Task: estimate the PBEsol result for monoclinic ZrO2 (P21/c) with compensating vacancies on 1.56% of the O sites and 6.25 cat.% La successively filling adjacent cation planes perpendicular to the b axis of the polar phase (no external stress, supercell composition Zr30La2O63) (remark: not checked against measurements).
Answer: shortest edge of the pseudocubic cell 5.153 Å, middle edge of the pseudocubic cell 5.243 Å and longest edge of the pseudocubic cell 5.306 Å

Q: What does scalar-relativistic Hartree-Fock give for an isolated pair of neutral Cu and Hf atoms (lowest electronic state found, relative to the separate atoms) (remark: not checked against measurements)?
A: The interaction energy (0.8 Å apart) is 402.9 eV and the interaction energy (0.9 Å apart) is 235.7 eV.

Task: estimate the RPBE on rescaled rev-vdW-DF2 geometries result for the Ru(10-10) slab with a single Sn-for-Ru substitution at 4.6 Å depth (remark: the same calculation in rev-vdW-DF2 missed its lab check on pure metals).
Answer: substitution energy (Sn taken from solid α-Sn, Ru returned to solid Ru) 0.85 eV

Q: What does r2SCAN give for an O atom (bonded to 2 In and 1 Zn; 3.36 Å from the defect) at interstitial H (charge -1; as a hydroxyl; nearest metals Ga at 2.3 Å, Zn at 2.4 Å, Zn at 2.5 Å, Ga at 2.6 Å and In at 2.8 Å) in amorphous In-Ga-Zn-O (In:Ga:Zn = 1:1:2) (remark: not checked against measurements; a learned potential made the glass; metals trap two of the electrons, and in HSE06 such forms are almost never as stable as charge +1; includes a lasting rearrangement of the glass; without the cell's charged background, about 0.2 eV higher per unit of positive charge; with the core hole its sign may differ)?
A: The initial-state O 1s binding-energy shift (relative to its element's mean in the defect-free film) is -0.79 eV and the initial-state O 1s binding-energy shift (relative to the same atom without the defect) is 0.06 eV.